Computed values

a-GaZnO (Ga:Zn = 1:5), O atom (neighbours Ga at 1.87 Å (which has 4 O), Zn at 1.91 Å (4 O), Zn at 2.02 Å (5 O); 2.56 Å from the defect) at an O vacancy with one H 2.5 Å away (charge -1; as H on metal; the missing O was bonded to 1 Ga and 3 Zn; the metals nearest to the vacant site are Ga at 1.6 Å, Zn at 1.6 Å, Zn at 1.7 Å, Zn at 2.5 Å and Ga at 3.2 Å) by LAK ΔSCF on r2SCAN geometries (remark: not checked against measurements; a learned potential made the glass; metals trap two of the electrons, and in HSE06 such forms are almost never as stable as charge +1; without the cell's charged background, about 0.2 eV higher per unit of positive charge) => ΔBE(O 1s) relative to the O mean in the defect-free film -1.17 eV
CH3CH2C adsorbed on θ-CuAl2(101) (Al/Cu-terminated) by RPBE//rev-vdW-DF2 (remark: the same calculation in rev-vdW-DF2 missed its lab check) => formation energy with CH4(g) and H2(g) as reference states 3.77 eV
amorphous In-Ga-Zn-O (In:Ga:Zn = 2:3:1), In atom (bonded to 4 O and 1 H; to 5 O without the defect; 1.93 Å from the defect) at an O vacancy holding two H (charge +2; as one H on metal and a hydroxyl; the missing O was bonded to 1 In and 2 Ga; nearest metals Ga at 1.9 Å, In at 1.9 Å, Ga at 3.1 Å, Ga at 3.2 Å and Ga at 3.6 Å) by LAK on r2SCAN geometries (remark: such values missed their lab check, which had only other elements; a learned potential made the glass; includes a lasting rearrangement of the glass) => nuclear quadrupole interaction constant C_Q(¹¹⁵In) 217 MHz
BN (#216), C_{B}, total spin moment of 0 μB in the +1 charge state and 1 μB in the 0 charge state by DD-r2SCAN (remark: one charge is never the lowest (negative U)) => generalised configuration coordinate offset ΔQ between the +1 and 0 charge states 1.68 amu^½ Å, maximum ionic displacement between the +1 and 0 charge states 0.31 Å